{"compound": "Hf27Sr9.5O63.5 glass", "method": "r²SCAN+rVV10", "remark": "a learned potential made the glass; this method failed its lab check; its conductivities tend to be low", "Allen-Feldman thermal conductivity (100 K) [W/(m K)]": 0.392, "Allen-Feldman thermal conductivity (150 K) [W/(m K)]": 0.523, "Allen-Feldman thermal conductivity (200 K) [W/(m K)]": 0.618, "Allen-Feldman thermal conductivity (250 K) [W/(m K)]": 0.686, "Allen-Feldman thermal conductivity (400 K) [W/(m K)]": 0.793, "Allen-Feldman thermal conductivity (500 K) [W/(m K)]": 0.826}
{"compound": "amorphous Ge34Te45Se21", "method": "r²SCAN+rVV10", "remark": "a learned potential made the glass; this method failed its lab check; its conductivities tend to be low", "Allen-Feldman thermal conductivity (100 K) [W/(m K)]": 0.131, "Allen-Feldman thermal conductivity (150 K) [W/(m K)]": 0.137, "Allen-Feldman thermal conductivity (200 K) [W/(m K)]": 0.139, "Allen-Feldman thermal conductivity (250 K) [W/(m K)]": 0.140, "Allen-Feldman thermal conductivity (400 K) [W/(m K)]": 0.141, "Allen-Feldman thermal conductivity (500 K) [W/(m K)]": 0.142}
{"compound": "germanium-arsenic-tellurium-selenium glass (24 at.% Ge, 41 at.% As, 27 at.% Te and 8 at.% Se)", "method": "r²SCAN+rVV10", "remark": "a learned potential made the glass; this method failed its lab check; its conductivities tend to be low", "Allen-Feldman thermal conductivity (600 K) [W/(m K)]": 0.151}
{"compound": "Si25.9O59.2Na14.9 glass", "method": "r²SCAN+rVV10", "remark": "a learned potential made the glass; this method failed its lab check; its conductivities tend to be low", "Allen-Feldman thermal conductivity (100 K) [W/(m K)]": 0.438, "Allen-Feldman thermal conductivity (150 K) [W/(m K)]": 0.587, "Allen-Feldman thermal conductivity (200 K) [W/(m K)]": 0.688, "Allen-Feldman thermal conductivity (250 K) [W/(m K)]": 0.759, "Allen-Feldman thermal conductivity (400 K) [W/(m K)]": 0.886, "Allen-Feldman thermal conductivity (500 K) [W/(m K)]": 0.932}
{"compound": "Mg20Si20O60 glass", "method": "r²SCAN+rVV10", "remark": "a learned potential made the glass; this method failed its lab check; its conductivities tend to be low", "Allen-Feldman thermal conductivity (600 K) [W/(m K)]": 1.26}
{"compound": "Si23.3Al12O64.7 glass", "method": "r²SCAN+rVV10", "remark": "a learned potential made the glass; this method failed its lab check; its conductivities tend to be low", "Allen-Feldman thermal conductivity (600 K) [W/(m K)]": 1.13}
{"compound": "amorphous Zn66Si26W8 oxide", "method": "r²SCAN+rVV10", "remark": "a learned potential made the glass; this method failed its lab check; its conductivities tend to be low", "Allen-Feldman thermal conductivity (600 K) [W/(m K)]": 0.683}
{"compound": "Ga15.5In11.7Ge5.7Sn4.9O62.1 glass", "method": "r²SCAN+rVV10", "remark": "a learned potential made the glass; this method failed its lab check; its conductivities tend to be low", "Allen-Feldman thermal conductivity (100 K) [W/(m K)]": 0.441, "Allen-Feldman thermal conductivity (150 K) [W/(m K)]": 0.584, "Allen-Feldman thermal conductivity (200 K) [W/(m K)]": 0.680, "Allen-Feldman thermal conductivity (250 K) [W/(m K)]": 0.748, "Allen-Feldman thermal conductivity (400 K) [W/(m K)]": 0.853, "Allen-Feldman thermal conductivity (500 K) [W/(m K)]": 0.885}
{"compound": "amorphous Hf59Ti41 oxide", "method": "r²SCAN+rVV10", "remark": "a learned potential made the glass; this method failed its lab check; its conductivities tend to be low", "Allen-Feldman thermal conductivity (600 K) [W/(m K)]": 1.07}
{"compound": "Hf19.2Lu17O63.8 glass", "method": "r²SCAN+rVV10", "remark": "a learned potential made the glass; this method failed its lab check; its conductivities tend to be low", "Allen-Feldman thermal conductivity (600 K) [W/(m K)]": 0.886}
{"compound": "Bi27.1Al8.2Si3.9O60.8 glass", "method": "r²SCAN+rVV10", "remark": "a learned potential made the glass; this method failed its lab check; its conductivities tend to be low", "Allen-Feldman thermal conductivity (100 K) [W/(m K)]": 0.276, "Allen-Feldman thermal conductivity (150 K) [W/(m K)]": 0.366, "Allen-Feldman thermal conductivity (200 K) [W/(m K)]": 0.429, "Allen-Feldman thermal conductivity (250 K) [W/(m K)]": 0.473, "Allen-Feldman thermal conductivity (400 K) [W/(m K)]": 0.540, "Allen-Feldman thermal conductivity (500 K) [W/(m K)]": 0.561}
{"compound": "amorphous Ca40Al37Si23 oxide", "method": "r²SCAN+rVV10", "remark": "a learned potential made the glass; this method failed its lab check; its conductivities tend to be low", "Allen-Feldman thermal conductivity (100 K) [W/(m K)]": 0.487, "Allen-Feldman thermal conductivity (150 K) [W/(m K)]": 0.676, "Allen-Feldman thermal conductivity (200 K) [W/(m K)]": 0.800, "Allen-Feldman thermal conductivity (250 K) [W/(m K)]": 0.884, "Allen-Feldman thermal conductivity (400 K) [W/(m K)]": 1.02, "Allen-Feldman thermal conductivity (500 K) [W/(m K)]": 1.06}
{"compound": "amorphous Al0.37Ta0.35Hf0.28O1.99", "method": "r²SCAN+rVV10", "remark": "a learned potential made the glass; this method failed its lab check; its conductivities tend to be low", "Allen-Feldman thermal conductivity (600 K) [W/(m K)]": 0.942}
{"compound": "germanium-arsenic-tellurium-selenium glass (21 at.% Ge, 26 at.% As, 43 at.% Te and 10 at.% Se)", "method": "r²SCAN+rVV10", "remark": "a learned potential made the glass; this method failed its lab check; its conductivities tend to be low", "Allen-Feldman thermal conductivity (100 K) [W/(m K)]": 0.127, "Allen-Feldman thermal conductivity (150 K) [W/(m K)]": 0.132, "Allen-Feldman thermal conductivity (200 K) [W/(m K)]": 0.135, "Allen-Feldman thermal conductivity (250 K) [W/(m K)]": 0.136, "Allen-Feldman thermal conductivity (400 K) [W/(m K)]": 0.137, "Allen-Feldman thermal conductivity (500 K) [W/(m K)]": 0.137}
{"compound": "Zr24.9Hf4.6Ta3.3O67.2 glass", "method": "r²SCAN+rVV10", "remark": "a learned potential made the glass; this method failed its lab check; its conductivities tend to be low", "Allen-Feldman thermal conductivity (100 K) [W/(m K)]": 0.454, "Allen-Feldman thermal conductivity (150 K) [W/(m K)]": 0.651, "Allen-Feldman thermal conductivity (200 K) [W/(m K)]": 0.796, "Allen-Feldman thermal conductivity (250 K) [W/(m K)]": 0.898, "Allen-Feldman thermal conductivity (400 K) [W/(m K)]": 1.06, "Allen-Feldman thermal conductivity (500 K) [W/(m K)]": 1.11}
{"compound": "Si21.6Al7B4.2P2.1O65.2 glass", "method": "r²SCAN+rVV10", "remark": "a learned potential made the glass; this method failed its lab check; its conductivities tend to be low", "Allen-Feldman thermal conductivity (100 K) [W/(m K)]": 0.432, "Allen-Feldman thermal conductivity (150 K) [W/(m K)]": 0.603, "Allen-Feldman thermal conductivity (200 K) [W/(m K)]": 0.723, "Allen-Feldman thermal conductivity (250 K) [W/(m K)]": 0.810, "Allen-Feldman thermal conductivity (400 K) [W/(m K)]": 0.967, "Allen-Feldman thermal conductivity (500 K) [W/(m K)]": 1.02}
{"compound": "amorphous Ge46S40Te14", "method": "r²SCAN+rVV10", "remark": "a learned potential made the glass; this method failed its lab check; its conductivities tend to be low", "Allen-Feldman thermal conductivity (600 K) [W/(m K)]": 0.214}
{"compound": "Hf17.8Al9.1Ti8O65.2 glass", "method": "r²SCAN+rVV10", "remark": "a learned potential made the glass; this method failed its lab check; its conductivities tend to be low", "Allen-Feldman thermal conductivity (600 K) [W/(m K)]": 1.06}
{"compound": "Si20.5B8Ti6.2O65.3 glass", "method": "r²SCAN+rVV10", "remark": "a learned potential made the glass; this method failed its lab check; its conductivities tend to be low", "Allen-Feldman thermal conductivity (100 K) [W/(m K)]": 0.418, "Allen-Feldman thermal conductivity (150 K) [W/(m K)]": 0.558, "Allen-Feldman thermal conductivity (200 K) [W/(m K)]": 0.655, "Allen-Feldman thermal conductivity (250 K) [W/(m K)]": 0.726, "Allen-Feldman thermal conductivity (400 K) [W/(m K)]": 0.856, "Allen-Feldman thermal conductivity (500 K) [W/(m K)]": 0.904}
{"compound": "amorphous In41Si24Sn23Mg12 oxide", "method": "r²SCAN+rVV10", "remark": "a learned potential made the glass; this method failed its lab check; its conductivities tend to be low", "Allen-Feldman thermal conductivity (600 K) [W/(m K)]": 0.777}
{"compound": "amorphous Si40Al31Hf29 oxynitride with 26% N", "method": "r²SCAN+rVV10", "remark": "a learned potential made the glass; this method failed its lab check; its conductivities tend to be low", "Allen-Feldman thermal conductivity (100 K) [W/(m K)]": 0.339, "Allen-Feldman thermal conductivity (150 K) [W/(m K)]": 0.496, "Allen-Feldman thermal conductivity (200 K) [W/(m K)]": 0.617, "Allen-Feldman thermal conductivity (250 K) [W/(m K)]": 0.708, "Allen-Feldman thermal conductivity (400 K) [W/(m K)]": 0.869, "Allen-Feldman thermal conductivity (500 K) [W/(m K)]": 0.925}
{"compound": "(Hf0.73Ti0.27)O2 glass", "method": "r²SCAN+rVV10", "remark": "a learned potential made the glass; this method failed its lab check; its conductivities tend to be low", "Allen-Feldman thermal conductivity (600 K) [W/(m K)]": 1.07}
{"compound": "Y17.1Hf9.8Ta8O65.2 glass", "method": "r²SCAN+rVV10", "remark": "a learned potential made the glass; this method failed its lab check; its conductivities tend to be low", "Allen-Feldman thermal conductivity (600 K) [W/(m K)]": 0.938}
{"compound": "Zr23.5Hf15O30.8N30.8 glass", "method": "r²SCAN+rVV10", "remark": "a learned potential made the glass; this method failed its lab check; its conductivities tend to be low", "Allen-Feldman thermal conductivity (600 K) [W/(m K)]": 1.03}
{"compound": "amorphous Sb35Ge7Te58", "method": "r²SCAN+rVV10", "remark": "a learned potential made the glass; this method failed its lab check; its conductivities tend to be low", "Allen-Feldman thermal conductivity (600 K) [W/(m K)]": 0.160}
{"compound": "Zr14.7Ti8.8Ta6.8Lu2.3O67.4 glass", "method": "r²SCAN+rVV10", "remark": "a learned potential made the glass; this method failed its lab check; its conductivities tend to be low", "Allen-Feldman thermal conductivity (600 K) [W/(m K)]": 1.13}
{"compound": "IGZO glass (Ga:In:Zn = 38:34:28)", "method": "r²SCAN+rVV10", "remark": "a learned potential made the glass; this method failed its lab check; its conductivities tend to be low", "Allen-Feldman thermal conductivity (100 K) [W/(m K)]": 0.442, "Allen-Feldman thermal conductivity (150 K) [W/(m K)]": 0.567, "Allen-Feldman thermal conductivity (200 K) [W/(m K)]": 0.649, "Allen-Feldman thermal conductivity (250 K) [W/(m K)]": 0.706, "Allen-Feldman thermal conductivity (400 K) [W/(m K)]": 0.792, "Allen-Feldman thermal conductivity (500 K) [W/(m K)]": 0.818}
{"compound": "Si20.9Mg18.6O60.5 glass", "method": "r²SCAN+rVV10", "remark": "a learned potential made the glass; this method failed its lab check; its conductivities tend to be low", "Allen-Feldman thermal conductivity (100 K) [W/(m K)]": 0.503, "Allen-Feldman thermal conductivity (150 K) [W/(m K)]": 0.730, "Allen-Feldman thermal conductivity (200 K) [W/(m K)]": 0.886, "Allen-Feldman thermal conductivity (250 K) [W/(m K)]": 0.995, "Allen-Feldman thermal conductivity (400 K) [W/(m K)]": 1.17, "Allen-Feldman thermal conductivity (500 K) [W/(m K)]": 1.23}
{"compound": "Ta17.4Ba6.4La5.7Ge4O66.5 glass", "method": "r²SCAN+rVV10", "remark": "a learned potential made the glass; this method failed its lab check; its conductivities tend to be low", "Allen-Feldman thermal conductivity (100 K) [W/(m K)]": 0.338, "Allen-Feldman thermal conductivity (150 K) [W/(m K)]": 0.435, "Allen-Feldman thermal conductivity (200 K) [W/(m K)]": 0.503, "Allen-Feldman thermal conductivity (250 K) [W/(m K)]": 0.553, "Allen-Feldman thermal conductivity (400 K) [W/(m K)]": 0.636, "Allen-Feldman thermal conductivity (500 K) [W/(m K)]": 0.662}
{"compound": "La8.1O57.3B15Si3.1Mg16.5 glass", "method": "r²SCAN+rVV10", "remark": "a learned potential made the glass; this method failed its lab check; its conductivities tend to be low", "Allen-Feldman thermal conductivity (100 K) [W/(m K)]": 0.400, "Allen-Feldman thermal conductivity (150 K) [W/(m K)]": 0.547, "Allen-Feldman thermal conductivity (200 K) [W/(m K)]": 0.640, "Allen-Feldman thermal conductivity (250 K) [W/(m K)]": 0.702, "Allen-Feldman thermal conductivity (400 K) [W/(m K)]": 0.797, "Allen-Feldman thermal conductivity (500 K) [W/(m K)]": 0.828}
{"compound": "Si0.289C0.373N0.337:H glass (17 at.% H, 2.138 g/cm3)", "method": "r²SCAN+rVV10", "remark": "a learned potential made the glass; this method failed its lab check; its conductivities tend to be low", "Allen-Feldman thermal conductivity (100 K) [W/(m K)]": 0.355, "Allen-Feldman thermal conductivity (150 K) [W/(m K)]": 0.554, "Allen-Feldman thermal conductivity (200 K) [W/(m K)]": 0.704, "Allen-Feldman thermal conductivity (250 K) [W/(m K)]": 0.812, "Allen-Feldman thermal conductivity (400 K) [W/(m K)]": 0.991, "Allen-Feldman thermal conductivity (500 K) [W/(m K)]": 1.05}
{"compound": "In18.9Hf11.3Ga7.5O62.3 glass", "method": "r²SCAN+rVV10", "remark": "a learned potential made the glass; this method failed its lab check; its conductivities tend to be low", "Allen-Feldman thermal conductivity (100 K) [W/(m K)]": 0.413, "Allen-Feldman thermal conductivity (150 K) [W/(m K)]": 0.548, "Allen-Feldman thermal conductivity (200 K) [W/(m K)]": 0.646, "Allen-Feldman thermal conductivity (250 K) [W/(m K)]": 0.716, "Allen-Feldman thermal conductivity (400 K) [W/(m K)]": 0.826, "Allen-Feldman thermal conductivity (500 K) [W/(m K)]": 0.859}